Calculated properties

formula, system, theory, remark, result
amorphous In-Ga oxide (In:Ga = 1:5), "O atom (bonded to 3 Ga; 3.61 Å from the defect) at interstitial H (charge -1; as a hydroxyl; nearest metals Ga at 2.3 Å, Ga at 2.6 Å, In at 2.7 Å, Ga at 2.8 Å and Ga at 3.1 Å)", LAK on r2SCAN geometries, "such values missed their lab check; a learned potential made the glass; metals trap two of the electrons, and in HSE06 such forms are almost never as stable as charge +1", ¹⁷O QCC (C_Q) 5.61 MHz
a-GaZnO (Ga:Zn = 1:1), "O atom (neighbours Ga at 1.91 Å (which has 4 O), Ga at 1.92 Å (4 O), Ga at 1.98 Å (4 O); 2.19 Å from the defect) at an O vacancy (charge +2; the missing O was bonded to 3 Ga; nearest metals Ga at 1.8 Å, Ga at 1.8 Å, Ga at 2.3 Å, Zn at 3.3 Å and Zn at 3.4 Å)", DFT-r2SCAN, such values missed their lab check; a learned potential made the glass; includes a lasting rearrangement of the glass, ¹⁷O QCC (C_Q) 6.02 MHz; ηQ 0.49
a-InZnO (In:Zn = 5:1), "O atom (bonded to 4 In; 2.78 Å from the defect) at an O vacancy (charge 0; the missing O was bonded to 3 In; nearest metals In at 1.6 Å, In at 1.9 Å, In at 2.1 Å, In at 3.6 Å and In at 3.6 Å)", DFT-r2SCAN, "such values missed their lab check; a learned potential made the glass; the sign means little, as η is near 1", ¹⁷O QCC (C_Q) -2.40 MHz; ηQ 0.96
amorphous 3:2:1 indium-gallium-zinc oxide, "O atom (bonded to 2 In and 1 Ga; 2.87 Å from the defect) at interstitial H (charge -1; as H on metal; nearest metals In at 1.9 Å, In at 1.9 Å, Zn at 2.3 Å, In at 2.7 Å and Ga at 3.3 Å)", HSE06 on r2SCAN geometries, such values missed their lab check; a learned potential made the glass; usually not the lowest form at this charge, ¹⁷O QCC (C_Q) 5.06 MHz